rock-salt magnesium selenide (Fm-3m)
functional: diffusion Monte Carlo on cohesion (with LDA's fixed nodes)
DMC atomization energy per atom: 3.56 eV atom⁻¹
measured: MgSe (phase not stated): cohesive energy = 662 kJ/mol (heats of formation)

Be11C4N2 (P-4m2)
functional: diffusion Monte Carlo on cohesion (with LDA's fixed nodes)
DMC atomization energy per atom: 5.01 eV atom⁻¹

C6H16NBr (P2_1)
functional: diffusion Monte Carlo on cohesion (with LDA's fixed nodes)
DMC atomization energy per atom: 4.02 eV atom⁻¹

LiAlTe2 (I-42d)
functional: diffusion Monte Carlo on cohesion (with LDA's fixed nodes)
DMC atomization energy per atom: 3.41 eV atom⁻¹

cubic antiperovskite Ca3SbN
functional: diffusion Monte Carlo on cohesion (with LDA's fixed nodes)
DMC atomization energy per atom: 3.82 eV atom⁻¹

Ca2Si (Fm-3m)
functional: diffusion Monte Carlo on cohesion (with LDA's fixed nodes)
DMC atomization energy per atom: 3.23 eV atom⁻¹

orthorhombic barium silicide
functional: diffusion Monte Carlo on cohesion (with LDA's fixed nodes)
DMC atomization energy per atom: 4.11 eV atom⁻¹

Sr2NI (R-3m)
functional: diffusion Monte Carlo on cohesion (with LDA's fixed nodes)
DMC atomization energy per atom: 3.71 eV atom⁻¹

NaAgF4 (C2/m)
functional: diffusion Monte Carlo on cohesion (with LDA's fixed nodes)
DMC atomization energy per atom: 2.90 eV atom⁻¹

cubic barium zirconium oxide (Pm-3m)
functional: diffusion Monte Carlo on cohesion (with LDA's fixed nodes)
DMC atomization energy per atom: 6.91 eV atom⁻¹

Sr3SbBr3 (Pm-3m)
functional: diffusion Monte Carlo on cohesion (with LDA's fixed nodes)
DMC atomization energy per atom: 3.71 eV atom⁻¹

(ClO2F)2(Cl2)(ClF3)2 (P-1)
functional: diffusion Monte Carlo on cohesion (with LDA's fixed nodes)
DMC atomization energy per atom: 1.63 eV atom⁻¹

BaZrN2 (P4/nmm)
functional: diffusion Monte Carlo on cohesion (with LDA's fixed nodes)
DMC atomization energy per atom: 5.93 eV atom⁻¹

(H3O)F (Pnma)
functional: diffusion Monte Carlo on cohesion (with LDA's fixed nodes)
DMC atomization energy per atom: 3.48 eV atom⁻¹

NaMgI3 (R-3)
functional: diffusion Monte Carlo on cohesion (with LDA's fixed nodes)
DMC atomization energy per atom: 2.69 eV atom⁻¹

antimony selenide iodide (Pnma)
functional: diffusion Monte Carlo on cohesion (with LDA's fixed nodes)
DMC atomization energy per atom: 2.52 eV atom⁻¹